Calculated properties

r²SCAN-L run on Pd12V2TiZr [I4/mmm] (remark: doubtful: it includes the strain energy of another functional's geometry) finished: ΔEf = -0.43 eV atom⁻¹
MACE-MPA-0 (machine-learned potential) run on AlAg4 [R-3m] finished: elastic stiffness c44 = 22.72 GPa, Poisson's ratio (Voigt–Reuss–Hill average) = 0.355, polycrystalline longitudinal sound velocity = 3.594 km/s, transverse wave speed cT in a polycrystalline solid = 1.705 km/s, θD from elastic constants = 219.9 K